Simulation summary

We ran r²SCAN+U+rVV10 shifted to the HSE06 gap on Br6CaMnTl2 (R-3, rhombohedral) and found that its onset of direct absorption at 1 per μm is 4.63 eV, its computed onset above band gap is 0.11 eV, its onset of direct absorption at 10 per μm is 5.00 eV, its direct absorption at 589 nm is 0.00 per μm and its efficiency of an ideal solar cell 0.5 μm thick by direct absorption is 0.0 %.
We ran r²SCAN shifted to the HSE06 gap on Hf2N2O (P2/c, monoclinic) and found that its onset of direct absorption at 1 per μm is 3.30 eV, its computed onset above band gap is 0.09 eV, its onset of direct absorption at 10 per μm is 3.44 eV, its direct absorption at 589 nm is 0.00 per μm and its efficiency of an ideal solar cell 0.5 μm thick by direct absorption is 2.3 %.
When BaNa2O4Pb (I-42m, tetragonal) is calculated with r²SCAN shifted to the HSE06 gap, the onset of direct absorption at 1 per μm is 3.11 eV, the computed onset above band gap is 0.02 eV, the onset of direct absorption at 10 per μm is 3.47 eV, the direct absorption at 589 nm is 0.00 per μm and the efficiency of an ideal solar cell 0.5 μm thick by direct absorption is 3.4 %.
When barylite (BaBe2O7Si2) (Pnma, orthorhombic) is calculated with r²SCAN shifted to the HSE06 gap, the onset of direct absorption at 1 per μm is 8.22 eV, the computed onset above band gap is 0.62 eV, the onset of direct absorption at 10 per μm is 8.57 eV, the direct absorption at 589 nm is 0.00 per μm and the efficiency of an ideal solar cell 0.5 μm thick by direct absorption is 0.0 %.
When Cl6CsKZr (P-31c, trigonal) is calculated with r²SCAN+rVV10 shifted to the HSE06 gap, the onset of direct absorption at 1 per μm is 5.21 eV, the computed onset above band gap is 0.04 eV, the onset of direct absorption at 10 per μm is 5.49 eV, the direct absorption at 589 nm is 0.00 per μm and the efficiency of an ideal solar cell 0.5 μm thick by direct absorption is 0.0 %.
When Al2BaBi2O7 (R32, rhombohedral) is calculated with r²SCAN shifted to the HSE06 gap, the onset of direct absorption at 1 per μm is 4.70 eV, the computed onset above band gap is 0.14 eV, the onset of direct absorption at 10 per μm is 5.09 eV, the direct absorption at 589 nm is 0.00 per μm and the efficiency of an ideal solar cell 0.5 μm thick by direct absorption is 0.0 %.
When ordered Cs0.5Rb0.5BCl4 (P-3, trigonal) is calculated with r²SCAN+rVV10 shifted to the HSE06 gap, the onset of direct absorption at 1 per μm is 7.62 eV, the computed onset above band gap is 0.35 eV, the onset of direct absorption at 10 per μm is 7.78 eV, the direct absorption at 589 nm is 0.00 per μm and the efficiency of an ideal solar cell 0.5 μm thick by direct absorption is 0.0 %.
We ran r²SCAN shifted to the HSE06 gap on GeNa2O6Rh2 (C2/m, monoclinic) and found that its onset of direct absorption at 1 per μm is 3.90 eV, its computed onset above band gap is 0.12 eV, its onset of direct absorption at 10 per μm is 4.30 eV, its direct absorption at 589 nm is 0.00 per μm and its efficiency of an ideal solar cell 0.5 μm thick by direct absorption is 0.1 %.
We ran r²SCAN shifted to the HSE06 gap on CaBi2PtO6 (R3) and found that its onset of direct absorption at 1 per μm is 2.93 eV, its computed onset above band gap is 0.21 eV, its onset of direct absorption at 10 per μm is 3.37 eV, its direct absorption at 589 nm is 0.00 per μm and its efficiency of an ideal solar cell 0.5 μm thick by direct absorption is 5.1 %.
When Cu2F8Sn (C2/m, monoclinic) is calculated with r²SCAN shifted to the HSE06 gap, the onset of direct absorption at 1 per μm is 4.41 eV, the computed onset above band gap is 0.40 eV, the onset of direct absorption at 10 per μm is 4.46 eV, the direct absorption at 589 nm is 0.00 per μm and the efficiency of an ideal solar cell 0.5 μm thick by direct absorption is 0.0 %.
When C9H14F5PSe (P-1, triclinic) is calculated with r²SCAN+rVV10 shifted to the HSE06 gap, the onset of direct absorption at 1 per μm is 3.97 eV, the computed onset above band gap is 0.03 eV, the onset of direct absorption at 10 per μm is 5.48 eV, the direct absorption at 589 nm is 0.00 per μm and the efficiency of an ideal solar cell 0.5 μm thick by direct absorption is 0.0 %.
We ran r²SCAN+rVV10 shifted to the HSE06 gap on K2NiF4-type CdCl4Cs2 and found that its onset of direct absorption at 1 per μm is 5.08 eV, its computed onset above band gap is 0.54 eV, its onset of direct absorption at 10 per μm is 5.56 eV, its direct absorption at 589 nm is 0.00 per μm and its efficiency of an ideal solar cell 0.5 μm thick by direct absorption is 0.0 %.
When Br2CuO2Sr2 (I4/mmm, tetragonal) is calculated with r²SCAN+rVV10 shifted to the HSE06 gap, the onset of direct absorption at 1 per μm is 3.37 eV, the computed onset above band gap is 0.68 eV, the onset of direct absorption at 10 per μm is 3.46 eV, the direct absorption at 589 nm is 0.00 per μm and the efficiency of an ideal solar cell 0.5 μm thick by direct absorption is 1.4 %.
We ran r²SCAN shifted to the HSE06 gap on Li4O6PbPt (C2, monoclinic) and found that its onset of direct absorption at 1 per μm is 3.58 eV, its computed onset above band gap is 0.47 eV, its onset of direct absorption at 10 per μm is 3.83 eV, its direct absorption at 589 nm is 0.00 per μm and its efficiency of an ideal solar cell 0.5 μm thick by direct absorption is 0.9 %.
We ran r²SCAN shifted to the HSE06 gap + spin-orbit coupling on CaNpO6Sc (P-31c, trigonal) and found that its onset of direct absorption at 1 per μm is 2.86 eV, its computed onset above band gap is 0.04 eV, its onset of direct absorption at 10 per μm is 4.02 eV, its direct absorption at 589 nm is 0.00 per μm and its efficiency of an ideal solar cell 0.5 μm thick by direct absorption is 6.1 %.
We ran r²SCAN+U shifted to the HSE06 gap on CeCl8GaSn2 (P-1, triclinic) and found that its onset of direct absorption at 1 per μm is 4.82 eV, its computed onset above band gap is 0.98 eV, its onset of direct absorption at 10 per μm is 5.71 eV, its direct absorption at 589 nm is 0.00 per μm and its efficiency of an ideal solar cell 0.5 μm thick by direct absorption is 0.0 %.
When Mg2SiO4 (I-42d) is calculated with r²SCAN shifted to the HSE06 gap, the onset of direct absorption at 1 per μm is 6.77 eV, the computed onset above band gap is 0.38 eV, the onset of direct absorption at 10 per μm is 7.53 eV, the direct absorption at 589 nm is 0.00 per μm and the efficiency of an ideal solar cell 0.5 μm thick by direct absorption is 0.0 %.
We ran r²SCAN+U shifted to the HSE06 gap on BaVO(H2PO4)(PO4)·H2O (P2_1/c, monoclinic) and found that its onset of direct absorption at 1 per μm is 4.02 eV, its computed onset above band gap is 0.11 eV, its onset of direct absorption at 10 per μm is 6.16 eV, its direct absorption at 589 nm is 0.00 per μm and its efficiency of an ideal solar cell 0.5 μm thick by direct absorption is 0.0 %.
We ran r²SCAN shifted to the HSE06 gap on AcN6W2Y (C2/c, monoclinic) and found that its onset of direct absorption at 1 per μm is 3.53 eV, its computed onset above band gap is 0.21 eV, its onset of direct absorption at 10 per μm is 3.68 eV, its direct absorption at 589 nm is 0.00 per μm and its efficiency of an ideal solar cell 0.5 μm thick by direct absorption is 1.1 %.
When FeNaO8W2 (P2/c, monoclinic) is calculated with r²SCAN+U shifted to the HSE06 gap, the onset of direct absorption at 1 per μm is 3.89 eV, the computed onset above band gap is 0.19 eV, the onset of direct absorption at 10 per μm is 4.24 eV, the direct absorption at 589 nm is 0.00 per μm and the efficiency of an ideal solar cell 0.5 μm thick by direct absorption is 0.2 %.
When FOV (P2_1/c, monoclinic) is calculated with r²SCAN+U shifted to the HSE06 gap, the onset of direct absorption at 1 per μm is 3.94 eV, the computed onset above band gap is 0.03 eV, the onset of direct absorption at 10 per μm is 4.65 eV, the direct absorption at 589 nm is 0.00 per μm and the efficiency of an ideal solar cell 0.5 μm thick by direct absorption is 0.0 %.
We ran r²SCAN+rVV10 shifted to the HSE06 gap on C9H7BN10 (P-1) and found that its onset of direct absorption at 1 per μm is 3.60 eV, its computed onset above band gap is 0.09 eV, its onset of direct absorption at 10 per μm is 3.80 eV, its direct absorption at 589 nm is 0.00 per μm and its efficiency of an ideal solar cell 0.5 μm thick by direct absorption is 0.9 %.
When C18H14N2O4 (P-1) is calculated with r²SCAN+rVV10 shifted to the HSE06 gap, the onset of direct absorption at 1 per μm is 4.08 eV, the computed onset above band gap is 0.03 eV, the onset of direct absorption at 10 per μm is 4.16 eV, the direct absorption at 589 nm is 0.00 per μm and the efficiency of an ideal solar cell 0.5 μm thick by direct absorption is 0.0 %.
We ran r²SCAN shifted to the HSE06 gap on SZn (P3m1, trigonal) and found that its onset of direct absorption at 1 per μm is 3.43 eV, its computed onset above band gap is 0.04 eV, its onset of direct absorption at 10 per μm is 4.64 eV, its direct absorption at 589 nm is 0.00 per μm and its efficiency of an ideal solar cell 0.5 μm thick by direct absorption is 1.5 %.
When C2H8CdCl2N4S2 (Pmn2_1, orthorhombic) is calculated with r²SCAN+rVV10 shifted to the HSE06 gap, the onset of direct absorption at 1 per μm is 4.91 eV, the computed onset above band gap is 0.28 eV, the onset of direct absorption at 10 per μm is 5.09 eV, the direct absorption at 589 nm is 0.00 per μm and the efficiency of an ideal solar cell 0.5 μm thick by direct absorption is 0.0 %.
We ran r²SCAN shifted to the HSE06 gap on KLuO8S2 (R-3, rhombohedral) and found that its onset of direct absorption at 1 per μm is 8.22 eV, its computed onset above band gap is 0.38 eV, its onset of direct absorption at 10 per μm is 8.31 eV, its direct absorption at 589 nm is 0.00 per μm and its efficiency of an ideal solar cell 0.5 μm thick by direct absorption is 0.0 %.
We ran r²SCAN+rVV10 shifted to the HSE06 gap on AgB2Br8K (R-3, rhombohedral) and found that its onset of direct absorption at 1 per μm is 5.09 eV, its computed onset above band gap is 0.38 eV, its onset of direct absorption at 10 per μm is 5.56 eV, its direct absorption at 589 nm is 0.00 per μm and its efficiency of an ideal solar cell 0.5 μm thick by direct absorption is 0.0 %.
We ran r²SCAN+rVV10 shifted to the HSE06 gap on C15H19CuN3O2 (P-1, triclinic) and found that its onset of direct absorption at 1 per μm is 2.83 eV, its computed onset above band gap is 0.04 eV, its onset of direct absorption at 10 per μm is 3.62 eV, its direct absorption at 589 nm is 0.00 per μm and its efficiency of an ideal solar cell 0.5 μm thick by direct absorption is 2.8 %.
We ran r²SCAN+rVV10 shifted to the HSE06 gap on AgCdCl5Cs2 (Cmc2_1, orthorhombic) and found that its onset of direct absorption at 1 per μm is 4.37 eV, its computed onset above band gap is 0.47 eV, its onset of direct absorption at 10 per μm is 6.01 eV, its direct absorption at 589 nm is 0.00 per μm and its efficiency of an ideal solar cell 0.5 μm thick by direct absorption is 0.0 %.
When AgF6NiSc (P-31c, trigonal) is calculated with r²SCAN+U shifted to the HSE06 gap, the onset of direct absorption at 1 per μm is 5.40 eV, the computed onset above band gap is 0.41 eV, the onset of direct absorption at 10 per μm is 6.35 eV, the direct absorption at 589 nm is 0.00 per μm and the efficiency of an ideal solar cell 0.5 μm thick by direct absorption is 0.0 %.
We ran r²SCAN shifted to the HSE06 gap on CdMnS2 (P3m1, trigonal) and found that its onset of direct absorption at 1 per μm is 2.90 eV, its computed onset above band gap is 0.06 eV, its onset of direct absorption at 10 per μm is 3.66 eV, its direct absorption at 589 nm is 0.00 per μm and its efficiency of an ideal solar cell 0.5 μm thick by direct absorption is 5.6 %.
We ran r²SCAN+rVV10 shifted to the HSE06 gap on RbCdPuBr6 (P-31c) and found that its onset of direct absorption at 1 per μm is 5.14 eV, its computed onset above band gap is 1.70 eV, its onset of direct absorption at 10 per μm is 5.35 eV, its direct absorption at 589 nm is 0.00 per μm and its efficiency of an ideal solar cell 0.5 μm thick by direct absorption is 0.2 %.